At the harmonic transition-state theory on optB88-vdW//rev-vdW-DF2 level, the reaction O2* → 2 O* on Ru(0001) precovered with 1.3 (Cp) per nm² (1.59 nm² cell) (remark: the same calculation in rev-vdW-DF2 missed its lab check on clean surfaces' barriers) shows a log10 kb (s⁻¹ per site, unit coverages) at 300 °C of -18.5. According to LAK + Boltzmann transport with a constant mean free path, B2 TlLi (r2SCAN-relaxed structure) (remark: the same calculation in r2SCAN missed its lab check) has a low-field ordinary Hall constant at 295 K (positive if hole-like) of -0.132 ×10⁻¹⁰ m³/C. At the RPBE on rescaled r2SCAN geometries level, a freestanding (100) thin film (t = 0.76 nm) of Rh in Fm-3m (slab of 4 atomic layers, ordered H adlayer (6.9 atoms/nm²) on the top surface, 300 K, transport along [011]) (remark: not checked against measurements; functionals differ widely on its moments) shows a ballistic Landauer conductance per unit width at μ − EF = -0.2 eV of 15.8 G₀/nm, a ballistic Landauer conductance per unit width at μ − EF = -0.1 eV of 18.7 G₀/nm, a ballistic Landauer conductance per unit width at μ − EF = +0.1 eV of 13.2 G₀/nm and a ballistic Landauer conductance per unit width at μ − EF = +0.2 eV of 11.3 G₀/nm. According to dielectric-dependent range-separated hybrid r2SCAN, O2 on Se's site in free-standing monolayer 2H-MoSe2 (remark: such values missed their lab check) has an acceptor level (0/−1) above Ev of 2.27 eV, an acceptor level (0/−1) below Ec of 0.17 eV and a defect level ε(0/-1) with respect to the vacuum level of -3.71 eV. At the ωB97M-V//r2SCAN+rVV10 level, the reaction Mo(CO)6 → Mo(CO)5* + CO at a full inhibitor layer of methanesulfonic acid (bound by MeSO3H + OH* → CH3SO3* + H2O; 3.4 per nm²) on amorphous SiO2 with 4.1 OH per nm² (1.45 nm² cell) (remark: not checked against measurements; one patch of a glass that a learned potential made; the slab has a lower form) shows a transition-state energy referenced to the reactants at infinite separation of 1.15 eV, an energy barrier with respect to the adsorbed state of 1.82 eV, an increase in TS energy caused by the inhibitor, relative to the uninhibited surface, each at its best site of 0.93 eV, a ΔEr for forming the adsorbed products from the non-interacting reactants of 0.88 eV and a reaction energy to the fully separated products, referenced to the separated reactants of 1.05 eV. According to r2SCAN+rVV10, the reaction Si-C + HCl → Si-Cl + H-C of one molecule with one Si-C bond in hydrogenated amorphous silicon carbonitride (SiCN:H) with 39% H (modelled as Si36N22C28H54) (at one 1.87 Å bond picked as typical, with the attacked Si bonded to 1 N and 3 C, and the leaving C to 2 H and 2 Si at angles of 105°, 113° and 117° to the bond) (remark: this method missed its lab check on reaction energies; the glass is a bond-switching model) has a ΔEr with respect to the isolated gas molecule and the empty glass host (exothermic if < 0) of -0.10 eV. According to HSE06 on r2SCAN geometries, an O atom (bonded to 4 In; 3.10 Å from the defect) at interstitial H (charge -1; as a hydroxyl; nearest metals In at 2.6 Å, In at 2.7 Å, In at 3.0 Å, In at 3.1 Å and In at 3.2 Å) in amorphous In2O3 (remark: such values missed their lab check; a learned potential made the glass; it may ionize in a larger cell; metals trap two of the electrons, and in HSE06 such forms are almost never as stable as charge +1; includes a lasting rearrangement of the glass) has a ¹⁷O quadrupole coupling constant (C_Q) of 2.46 MHz. According to rev-vdW-DF2, atomic aluminum at the coherent boundary between (111)-oriented Cu and two-layer h-BN (areal solute density 1/0.66 nm⁻², commensurate 1:1 surface cells, θ = 0°, ε(BN) = 0.7%, 0.7%) (remark: the same calculation in r2SCAN missed its lab check; an idealized interface, with no sites tried inside the BN) has a Rice-Wang change in cleavage work per impurity atom (negative when embrittling), impurity left on the Cu side of the cleaved interface of -0.06 eV. According to r2SCAN-D4//ωB97X-D3(BJ), the gas-phase dissociative electron attachment e⁻ + MoO2(Me-amd)2 → MoO2(Me-amd) + Me-amd⁻ (Me-amd: N,N'-dimethylacetamidinato) (remark: not checked against measurements) has a 0 K thermochemical threshold energy of 1.27 eV. According to transition-state theory on r2SCAN+rVV10, one He atom on unsupported pristine monolayer MoS2 in the 1H phase (remark: not checked against measurements; rough, by a factor of ten or more; no tunnelling) has a log10(k/s⁻¹) for crossing the permeation barrier, per pore, from the gas at 1 bar and 25 °C of -84.4, a log10 of the permeation rate prefactor (s⁻¹ per pore, from the gas phase at 1 bar, 25 °C) of 5.7, a log10(k/s⁻¹) for crossing the permeation barrier, per pore, from the gas at 1 bar and 400 °C of -33.7 and a log10 of the permeation rate prefactor (s⁻¹ per pore, from the gas phase at 1 bar, 400 °C) of 6.2. At the r2SCAN-D4//ωB97X-D3(BJ) level, dissociative electron capture by CF3CH=CHF in the gas phase to give CF3CCHF⁻ and atomic hydrogen (parent molecule: (E)-1,3,3,3-tetrafluoropropene) (remark: not checked against measurements) shows a 0 K thermochemical threshold energy of 2.26 eV. At the B2GP-PLYP-D3(BJ)//ωB97X-D3(BJ) level, gaseous SeHMe (name: hydrido(methyl)selenium) (remark: not checked against measurements; not a one-electron transition, so may not be a spectrum's first strong band; the ion is at best metastable) shows a vertical detachment energy of the anion (weakly bound fragments) of 1.99 eV. According to r²SCAN, Ta in Im-3m (sheared along [-1-11] on the (112) plane with hydrostatic pressure held at 4 GPa, remaining stresses relaxed, stress and strain referenced to the hydrostatically compressed crystal) has a shear stress (true) at 1.4% applied shear strain of 0.83 GPa, a shear stress (true) at 3.5% applied shear strain of 2.12 GPa, a shear stress (true) at 7% applied shear strain of 4.10 GPa, a shear stress (true) at 10.5% applied shear strain of 5.60 GPa and a shear stress (true) at 14% applied shear strain of 6.16 GPa. According to r2SCAN ΔSCF on HSE06 geometries, an O atom (bonded to 3 Si at 1.76 to 1.88 Å; 2.6 Å from the defect's centre; 1.6 Å into the Si from the interface) at interstitial H (charge +1; 0.5 Å into the amorphous SiO2 from the interface) in a stack of model structure 3 for the SiO2-on-Si(001) system (remark: atoms' shifts narrowly missed their lab check; one small model of the interface; includes a wider rearrangement of the stack; a final state kept from drawing electrons into an empty level; includes this model's interface dipole) has an O 1s binding energy shift relative to the average inside the defect-free amorphous SiO2 of 0.53 eV. At the transition-state theory on rev-vdW-DF2//r2SCAN+rVV10 (no better than guessing on published processes) level, the initial uptake of HfCl4 after the inhibitor 1,2,4-triazole (100 Pa; a full layer wherever it stays) on clean (110) surface of tungsten in comparison with amorphous SiO2 bearing 4.1 OH per square nanometer (gas-phase precursor at a pressure of 10 Pa) (remark: this method missed its lab check on sticking probabilities; first steps on ideal surfaces, not a film's selectivity; one patch of a glass that a learned potential made; the limits are for a further step that takes 1 s or no time; the slab has a lower form; this approach missed its lab check on selectivity; uptake on W(110) may be too high) shows a lower limit of log10 of the uptake-rate ratio W(110)/SiO2 at 350 °C of -2.1 and an upper estimate of log10 of the uptake rate on W(110) relative to SiO2 at 350 °C of 1.0. At the DD-PBE0 on HSE06 geometries level, a complex of Li incorporated on the Zn sublattice and H at an interstitial site in ZnGaInO4 in P2/m (Ga/Zn order: rows, net charge: +1, spin: 1/2, symmetry: ~C1) shows a N↑ − N↓ summed over all Ga atoms of -0.02 electrons, a N↑ − N↓ summed over all H atoms of 0.00 electrons, a N↑ − N↓ summed over all In atoms of 0.00 electrons, a N↑ − N↓ summed over all Li atoms of -0.01 electrons, a N↑ − N↓ summed over all O atoms of 1.02 electrons and a N↑ − N↓ summed over all Zn atoms of 0.01 electrons. At the B2GP-PLYP-D3(BJ)//ωB97X-D3(BJ) level, the gas-phase ion-pair formation e⁻ + TaCl3(OiPr) → TaCl3⁻ + OiPr⁺ (rearranged) + e⁻ (remark: not checked against measurements; a ground state's spin is unsure) shows a 0 K thermochemical threshold energy of 9.15 eV. According to DD-r2SCAN, Sb incorporated on the N sublattice in β-Si3N4 in P63/m (N site, CN = 3 (Si), d_avg = 1.74 Å, M = 0 μB (q = +2), 1 μB (q = +1), metastable at q = +2) (remark: it has rearranged away from the named sites; one charge is never the lowest (negative U)) has a double donor level (+2/+1) above Ev of 2.38 eV and a double donor level (+2/+1) below Ec of 4.57 eV. According to HSE06, Co on B's site in cubic BAs in F-43m (in its lowest form at each charge) (remark: not checked against measurements) has a ΔE^f (q = 0, hydrostatic, ΔV/V0 = -1.5%) of 163 meV, a ΔE^f (q = 0, hydrostatic, ΔV/V0 = +1.5%) of -160 meV, a strain-induced change in formation energy of the defect in charge state 0, most favourable orientation, (001) biaxial strain of -2% of 212 meV, a strain-induced change in formation energy of the defect in charge state 0, most favourable orientation, (001) biaxial strain of +2% of -500 meV and a formation energy at +1% strain under [110] uniaxial stress relative to the unstrained crystal, charge state 0, energetically most favourable orientation of -123 meV. At the PBE0-D3(BJ) level, the gas-phase reaction SiH3OCH(CH3)2 → SiH2OCH(CH3)2 + H (remark: not checked against measurements) shows an enthalpy of reaction at 298 K of 364.3 kJ mol⁻¹ and a ΔrS(298 K, 1 bar) of 116 J/(mol K). At the r²SCAN level, an O atom (bonded to 2 Ga and 2 Zn; 2.75 Å from the defect) at an O vacancy holding one H (charge +1; as H on metal; the missing O was bonded to 2 Ga and 1 Zn; nearest metals Ga at 1.8 Å, Zn at 2.2 Å, Ga at 2.8 Å, Ga at 3.1 Å and Ga at 3.3 Å) in amorphous gallium zinc oxide with an atomic Ga:Zn ratio of 2:1 (remark: not checked against measurements; a learned potential made the glass; without the cell's charged background, about 0.2 eV higher per unit of positive charge; with the core hole its sign may differ) shows an initial-state O 1s core-level shift (CLS) from the mean O binding energy in the defect-free film of 0.41 eV and an initial-state ΔBE(O 1s) vs. the same atom without the defect of -0.23 eV. At the HSE06 level, wurtzite Al0.67Sc0.33N with Ca on 6.25% of the cation sites and compensating vacancies on 2.08% of the N sites (stress-free, one quasi-random Al29Sc16Ca3N47 cell) shows a static dielectric tensor component ε11 = ε22 at constant strain (3 ∥ c) of 9.84 and an ε33^S (static) of 13.87. According to PBE0-D3(BJ)//ωB97X-D3(BJ), gaseous CoHCl2 (name: dichlorohydridocobalt) (remark: not checked against measurements; not a one-electron transition, so may not be a spectrum's first strong band) has an E(neutral) − E(anion) at the anion's equilibrium geometry of 4.18 eV. According to r2SCAN+rVV10, the reaction O(surface) + F2(g) → 2 F(surface) + 1/2 O2(g) on (0001)-oriented fluorinated wurtzite ZnO with 5.6 × 10¹⁴ bridging F/cm², after replacement of 1.8 × 10¹⁴ O/cm² with 2 F per O atom (periodic surface cell, 1.08 nm² in area) (remark: not checked against measurements; a rebuilt layer, which a real surface needn't reach; the polar slab has an unscreened field) has an avg. reaction energy, zero to current coverage of -4.99 eV. At the HSE06 level, an In atom (bonded to 4 O at 1.95 to 2.19 Å; 3.0 Å from the defect's centre; 0.4 Å into the amorphous SiO2 from the interface) at an O vacancy with added F (charge +1; 1.3 Å into the amorphous InGaZnO4 from the interface) in a stack of non-crystalline SiO2 layer over a non-crystalline InGaZnO4 underlayer (remark: one small model of the interface; includes a wider rearrangement of the stack) shows a q_In (IAO, ground state) of 1.35 e. At the ωB97M-V//r2SCAN+rVV10 level, the reaction [C4H9S]* + MoO2Cl2 → Cl* + [C4H9S]MoO2Cl at a full inhibitor layer of butanethiol (bound by BuSH + OH* → C4H9S* + H2O; 4.1 per nm²), less one molecule per cell, on amorphous WO3 with 4.1 OH per nm² (a model of tungsten's native oxide) (1.46 nm² cell) (remark: not checked against measurements; in the adsorbed product the ligand only bridges to the surface; one patch of a glass that a learned potential made; other bonds change too) shows a ΔEr for forming the adsorbed products from the non-interacting reactants of -0.38 eV. At the HSE06 level, a complex of a substitutional Ga impurity and a substitutional Zn impurity in Si (charge 0, spin 1/2, about Cs symmetry, nucleus: Ga with 3 Si at 2.36 to 2.38 Å, part of the defect, 4.12 Å from the atom with the most spin) (remark: probably depends on the cell's size; the isotropic part lacks core polarization) shows a Fermi contact term for ⁶⁹Ga of -17.1 MHz and a Ga-69 dipolar hyperfine constant A_dip (A∥ = A_iso + 2A_dip) of 6.58 MHz. According to optB86b-vdW on r2SCAN geometries, Pt incorporated on the Ru sublattice in AlRu in Pm-3m (remark: not checked against measurements) has a solution energy of Pt relative to bulk Pt and bulk Ru of -1.38 eV. According to ωB97X-D3(BJ), gaseous SiF(NH2)⁺ (doublet, cation of: amidofluorosilicon) has a Hirshfeld charge on Si of 0.90 e, a Hirshfeld charge on F of -0.09 e, a stockholder (Hirshfeld) charge on the amido ligand of 0.19 e, a Si Hirshfeld spin population of 0.81, a F Hirshfeld spin population of 0.08 and a Hirshfeld spin on NH2 of 0.11. At the r2SCAN+rVV10 with PBEsol's Born charges and ε∞ level, a perovskite cell of 8 SrTiO3 units with 4 of its strontium atoms replaced by barium (one quasi-random cell, (001) film at -2% biaxial strain, space group P42mc, pseudocubic axes a ≤ b, single domain at 0 K and fixed strain) (remark: this method missed its lab check; for one orientation of the dopants; the cell is polar, so this may be a frozen ferroelectric's response; omits the quantum motion that keeps real SrTiO3 non-polar) shows a relative permittivity normal to the film between −1 and +1 MV/cm of 28.5, an induced OOP polarization at 1 MV/cm (dielectrically stiffer sense) of 2.34 μC/cm² and an out-of-plane Wst at 1 MV/cm (stiffer field polarity) of 1.14 J/cm³. At the scalar-relativistic r2SCAN level, a pair of neutral Be and Ru atoms in vacuum (most stable electronic state found, E = 0 for the dissociated atoms) (remark: not checked against measurements) shows a potential energy of interaction with the atoms 0.4 Å apart of 724.9 eV, a potential energy of interaction with the atoms 0.45 Å apart of 520.6 eV, a potential energy of interaction with the atoms 0.5 Å apart of 382.9 eV, a potential energy of interaction with the atoms 0.6 Å apart of 219.2 eV, a potential energy of interaction with the atoms 0.7 Å apart of 130.4 eV and a potential energy of interaction with the atoms 0.8 Å apart of 77.87 eV. At the ωB97M(2)//PBE0-D3(BJ) level, the gas-phase reaction Al(CH3CH(CH3)O)I2 → Al(CH3CH(CH3)O)I + I (remark: not checked against measurements) shows an enthalpy of reaction at 298 K of 335.2 kJ mol⁻¹.